Mo(CH2CHCH2)(CO)2* dissociation into Mo(CO)2* and CH2CHCH2* on Mo(111) / rev-vdW-DF2 (remark: this method puts whole depositions too far uphill) / Δ_rE for separately adsorbed species: 0.38 eV
clean Ru(0001), C atom (bonded to 2 H, O and C; one of 3 alike) of intact adsorbed (3-aminopropyl)triethoxysilane, θ = 0.63 nm⁻² / r2SCAN ΔSCF on r2SCAN+rVV10 geometries (remark: its lab check passed, but had no case like this) / C 1s BE (vs. E_F, one-point calibration to experiment): 286.65 eV
the gas-phase protolysis Ru(OH)2F3 + H2O → Ru(OH)3F2 + HF / ωB97M-V//ωB97X-D3(BJ) (remark: this method missed its lab check on activation energies) / activation enthalpy at 298 K relative to the separated reactants on the doublet surface: 1.8 kJ mol⁻¹
α-cristobalite SiO2 cut along the (101) plane and hydroxylated to 4.9 Q³ Si–OH groups per nm², etch step (*O)3SiF + HF(g) + H2O(g) → (*O)2SiF2 + *OH + H2O(g) (HF breaking the Si-O back bond, with H2O as the proton's relay; biaxially strained by -2%), 1.57 nm² surface cell / rev-vdW-DF2//r2SCAN+rVV10 (remark: r2SCAN+rVV10 missed its lab check on barriers; a better way to the gas may need less) / overall reaction barrier, taken as the greatest climb from any state to a later one on the energy profile including desorption: 1.57 eV
Si monovacancy near the interface between Al2O3 and Si(001), 3.0 Å into the Si from interface 2, the lower (001) face of Si against Al2O3, at a site bonded to 4 Si / TASK (remark: one site in one model; a nearby site is lower; a lower state of another sort isn't counted; a broken-symmetry spin state; the same calculation in HSE06 missed its lab check) / defect effective U parameter centered on charge state +1: 0.30 eV / defect effective U parameter centered on charge state 0: 0.70 eV
Al2O3(1-102) (α phase, hydroxylated, terminal OH: 4.1 nm⁻², bridging OH: 4.1 nm⁻²), intact adsorbed EtOH, θ = 0.82 nm⁻² / r2SCAN on r2SCAN+rVV10 geometries / change in vacuum level on adsorption (after minus before): -0.38 eV
Al(CH3)2 adsorbed on Al/Rh-terminated RhAl(110) precovered with 9.9 Al per nm², 1.01 nm² cell / r2SCAN+rVV10//rev-vdW-DF2 (remark: the same calculation in rev-vdW-DF2 missed its lab check on clean surfaces) / formation energy w.r.t. Al(s) + CH4(g) + H2(g): 0.15 eV / E_ads − E_ads(clean surface), positive if weaker: 0.38 eV
clean Al(111), reaction NH2* → NH* + H* (ligand's decomposition on a metal; following NH3 → NH2* + H), 1.10 nm² surface cell / r2SCAN+rVV10 / d(N–H) at the TS (bond cleaved): 1.38 Å / lower bound on the size of the imaginary frequency along the reaction coordinate at the TS: 1462 1/cm
the reaction Ni(tmeda)Cl2* + AlI3* → Ni(tmeda)Cl* + AlClI3* on Al-terminated Ni2Al3(10-11), tmeda: tetramethylethylenediamine / rev-vdW-DF2 (remark: this method puts whole depositions too far uphill; an adsorbate has partly split) / Δ_rE for separately adsorbed species: -0.08 eV
GaN(10-10) fully terminated with OH on the top Ga atoms and H on the top N atoms, one per atom, recoil ejection of Ga(OH) from the surface, recoil: 12.06 eV to whole Ga(OH), direction: outward normal, Ga-N bonds to surface: 3, depth of group's Ga below highest atom: 2.15 Å, cell: 0.99 nm², temperature: 0 K, one trajectory / r2SCAN molecular dynamics / backward pull on the Ga(OH) unit 139.3 fs into the trajectory: -0.18 eV/Å
an O vacancy near the interface of Al2O3 on As-terminated In0.5Ga0.5As(001), 5.2 Å into the amorphous Al2O3 from interface 2, the lower As-terminated (001) face of In0.5Ga0.5As against Al2O3, at a site bonded to 3 Al / HISS (remark: one site in one model; shallow levels aren't counted) / stable charge state across the In0.5Ga0.5As band gap: 0.00 e
OH-terminated m-HfO2(001) (7.6 bridging OH nm⁻²), surface Hf atom (bonded to 6 O, and to N of the adsorbate; 1.2 Å below the adsorbate-free surface's top heavy atom) beside intact adsorbed NF3, θ = 0.95 nm⁻² / PBEsol ΔSCF on r2SCAN+rVV10 geometries (remark: its lab check passed, but had no case like this; its calibration, in a metal, may not carry over; at best metastable, as a reacted form is lower; less sure for a transition metal in a compound) / BE(Hf 4f7/2) relative to E_vac of the surface prior to adsorption (single-line experimental calibration): 21.04 eV
the reaction SiClI* → SiI* + Cl* on Si-terminated Mo5Si3(110) / RPBE//rev-vdW-DF2 (remark: not checked against measurements) / Δ_rE for separately adsorbed species: -0.29 eV
reaction AlH(CH3)2* → Al(CH3)2* + H* on Al-terminated θ-CuAl2(001) precovered with 1.1 iPr-amd per nm², 1.83 nm² cell, iPr-amd: N,N'-diisopropylacetamidinate / harmonic transition-state theory on rev-vdW-DF2 (remark: this method missed its lab check on clean surfaces' barriers) / base-10 logarithm of the forward reaction rate constant in s⁻¹ at 200 °C: 8.4 / base-10 logarithm of the forward reaction rate constant in s⁻¹ at 300 °C: 9.2 / base-10 logarithm of the forward reaction rate constant in s⁻¹ at 400 °C: 9.8 / log10 k_b (s⁻¹ per site, unit coverages) at 300 °C: 12.0 / log10(s_r) at 300 °C, with s_r the reactive sticking coefficient without blocking by the layer: 0.0
antiferrodistortive TiSrO3, vanadium incorporated on the titanium sublattice, overall spin moment 0 μB when the defect charge is +1, 1 μB when it is 0 / DD-r2SCAN (remark: depends on the cell's size; may include a distortion of the host itself; such values missed their lab check) / reorganization energy in charge state +1, from the optimized geometry of charge state 0: 1.13 eV / HR factor, q = +1, starting at the q = 0 geometry: 24 / ħω_eff, charge state q = +1, along the +1/0 configuration coordinate: 40 meV / reorganization energy in charge state 0, from the optimized geometry of charge state +1: 1.18 eV / HR factor, q = 0, starting at the q = +1 geometry: 28 / ħω_eff, charge state q = 0, along the +1/0 configuration coordinate: 35 meV
β-Si3N4(0001) passivated by 6.0 NH2 and 6.0 NH per nm², etch step (*N)2(*NH)Si(NH2) + HCl(g) + H2O(g) → (*N)2(*NH)SiCl + H2O(g) + NH3(g) (HCl replacing NH2, with H2O as the proton's relay), 1.50 nm² surface cell / HSE06-D3(BJ)//r2SCAN+rVV10 (remark: not checked against measurements) / net reaction energy including product desorption, relative to the separated reactants: -0.48 eV / energy of reaction from the isolated reactants to the adsorbed products, without desorption: -1.25 eV / total desorption energy of both volatile products: 0.77 eV
periclase (MgO), defect pair of sodium incorporated on the magnesium sublattice and a missing oxygen atom, charge 0, spin 1/2, about C4v symmetry, nucleus: O with 6 Mg at 2.09 to 2.11 Å, 6.33 Å from the atom with the most spin, mean of 4 alike / HSE06 hybrid DFT / ¹⁷O A_iso: -1.21 MHz / anisotropic part b of the ¹⁷O hyperfine interaction (A∥ = a_iso + 2b): -0.12 MHz / nuclear quadrupole coupling constant of ¹⁷O: 0.09 MHz / Voronoi spin population of the atom: 0.001 electrons
beta-Ga2O3, molybdenum incorporated on the gallium sublattice, tetrahedral Ga site, charge state +1, 2 unpaired electrons, free-carrier scattering excluded, 1×10²⁰ cm⁻³ defects / HSE06 (partly with r2SCAN force constants) + T-matrix and Boltzmann transport (remark: the same calculation in r2SCAN missed its lab check on dopants that give free carriers; the defect's scattering is probably a little low; leaves out scattering by the defect's spin or reorientation) / average phonon-defect relaxation rate 1/τ at 1.5 THz, force-constant change only: 26 ns⁻¹ / average phonon-defect relaxation rate 1/τ at 2 THz, force-constant change only: 150 ns⁻¹ / average phonon-defect relaxation rate 1/τ at 3 THz, force-constant change only: 81 ns⁻¹ / average phonon-defect relaxation rate 1/τ at 4 THz, force-constant change only: 56 ns⁻¹ / average phonon-defect relaxation rate 1/τ at 6 THz, force-constant change only: 45 ns⁻¹
amorphous In-Zn oxide (In:Zn = 1:1), O atom (bonded to 1 In and 2 Zn; 3.30 Å from the defect) at an O vacancy (charge +2; the missing O was bonded to 1 In and 3 Zn; nearest metals In at 1.9 Å, Zn at 2.2 Å, Zn at 2.6 Å, Zn at 3.0 Å and Zn at 3.3 Å) / r2SCAN meta-GGA (remark: such values missed their lab check; a learned potential made the glass; includes a lasting rearrangement of the glass; the sign means little, as η is near 1) / ¹⁷O quadrupolar coupling constant C_Q: 3.38 MHz / quadrupolar asymmetry: 0.96
interstitial C at the Σ9 (221)[1-10] symmetric tilt grain boundary in CsCl-type RuAl, one solute atom per 0.80 nm² / RPBE (remark: not checked against measurements; the fracture surfaces are metastable; the host has moments that may be an artifact) / Rice-Wang change in cleavage work per impurity atom (negative when embrittling), impurity at its minimum-energy site on either cleaved surface: -0.62 eV
reaction AlH3(N(CH3)3)* → AlH3* + N(CH3)3* on Al/Co-terminated CoAl(110) precovered with 14.3 Al per nm², surface cell area 0.91 nm² / rev-vdW-DF2 (remark: this method missed its lab check on clean surfaces' barriers; the clean surface was searched harder than the layer) / coverage-induced shift of the transition-state energy from its clean-surface value, both relative to the gas phase: 1.67 eV
amorphous In-Ga-Zn-O (In:Ga:Zn = 3:1:1), O atom (bonded to 1 In, 1 Ga and 1 Zn at 1.87 to 2.03 Å), non-defective cell, melt-quench realization 8 / r2SCAN with semicore states (remark: such values missed their lab check; a learned potential made the glass) / ¹⁷O quadrupolar coupling constant C_Q: 4.69 MHz
4H-SiC, defect pair of boron incorporated on the carbon sublattice and chlorine incorporated on the carbon sublattice, 4H polytype, charge +1, spin 1/2, on the hexagonal site of C and the quasi-cubic site of C, about Cs symmetry, nucleus: B with 4 Si at 1.85 to 1.94 Å, part of the defect, 5.39 Å from the atom with the most spin / r2SCAN on HSE06 geometries / C_Q(¹¹B): -0.45 MHz / Voronoi spin population of the atom: 0.001 electrons
Sb on S's site in free-standing monolayer 1T-ZrS2 / HSE06 hybrid DFT (remark: such sites, shapes and spins missed their lab check) / total spin moment, charge state 0: 1 μ_B / Sb–Zr bond length to the nearest neighbor (q = 0): 2.97 Å / Bader (QTAIM) charge of the Sb atom, q = 0: -0.59 e / total spin moment, charge state -1: 0.0 μ_B / Sb–Zr bond length to the nearest neighbor (q = -1): 2.86 Å / Bader (QTAIM) charge of the Sb atom, q = -1: -0.93 e